{"formula": "InCuO", "sg": "Cmme", "xc": "PBEsol", "remark": "doubtful: the average over energy may be far from the value at the Fermi level itself, and can even change the other way", "N(E) within ~0.4 eV of E_F [states/eV per atom]": 0.204}
{"formula": "cubic CsPbBr3", "sg": "Pm-3m", "case": "+0.8% uniaxial strain along [111]", "xc": "PW91", "calculated band gap [eV]": 1.71}
{"formula": "rhombohedral ordered Hf₀.₄Zr₀.₆Se₂", "sg": "R3̄m, no. 166", "xc": "MACE-MPA-0 (machine-learned potential)", "Hill shear modulus [GPa]": 43.21, "isotropic Young's modulus in the Voigt–Reuss–Hill (VRH) scheme [GPa]": 110.7, "elastic stiffness constant C11 [GPa]": 239.4, "elastic stiffness constant C12 [GPa]": 54.59, "elastic stiffness constant C13 [GPa]": 29.88, "elastic stiffness constant C33 [GPa]": 109.8}
{"formula": "monoclinic Cd1 Hg4 Se6 Zn1", "sg": "Cm, no. 8", "xc": "Stillinger-Weber (force field)", "average volume per atom [Å³/atom]": 27.1}
{"formula": "trigonal Ca1 Ga1 H1 Si1", "sg": "P3m1, no. 156", "xc": "PBE+D3", "remark": "without LO-TO splitting", "ω_max(Γ) [cm⁻¹]": 1157}
{"formula": "MoWN2", "sg": "P4/mmm", "xc": "SevenNet-l3i5 (machine-learned potential)", "average volume per atom [Å³/atom]": 10.4}
{"formula": "spinel cadmium dichromium tetraoxide", "sg": "Fd3̄m, no. 227", "case": "FM state", "xc": "r2SCAN", "highest spin magnetic moment among all atomic sites [μB]": 2.918}
{"formula": "tetragonal ordered Mg₀.₂Cd₀.₈Se₀.₄Te₀.₆", "sg": "I4̄m2, no. 119", "case": "[110] axis strained uniaxially by +1.5%", "xc": "PBEsol", "average volume per atom [Å³/atom]": 31.3}
{"formula": "In4O4SeS", "sg": "P-6m2", "xc": "PBEsol", "average volume per atom [Å³/atom]": 15.1}
{"formula": "orthorhombic Al8 Cu3 Ir1", "sg": "C222, no. 21", "xc": "MS2", "remark": "doubtful: it includes the strain energy of another functional's geometry", "E_form [eV per atom]": -0.31}
{"formula": "hexagonal C3 Si2 Ti1", "sg": "P6₃mc, no. 186", "xc": "PBEsol", "min. optical phonon freq. at Γ (imag. as negative) [cm⁻¹]": 53.19}
{"formula": "Ga3Al3P2As4", "sg": "P3m1", "case": "+1.12% shear strain between [1-100] and [0001]", "xc": "optB88-vdW", "hole effective mass (harmonic mean over directions) [m₀]": 0.199}